- Ti2VCN2 in P-3m1: PBEsol (remark: doubtful: it includes the strain energy of another functional's geometry) E$_{f}$ -1.32 eV/atom
- Hf3CrN4 in C2/m: MACE-MPA-0 (machine-learned potential) E$_{f}$ -1.44 eV/atom
- rhombohedral Ba$_{2}$LaSbO$_{6}$ in R$\bar{3}$: r2SCAN E$_{f}$ -2.86 eV/atom
- RuCoSi4 in R-3m: r2SCAN E$_{f}$ -0.34 eV/atom